Computed values

According to HSE06, the (132) face of MgHg2Se3 (Imm2, No. 44) (outermost layer MgHg2Se3, subsurface MgHg2Se3, from the bulk band edges) has an ionisation energy of 6.04 eV. According to HSE06, the (10-12) surface of Ba2SrO3 (P-3m1) (ending in Ba2SrO3 over Ba2SrO3, from the bulk band edges) has an ionisation energy of 4.20 eV.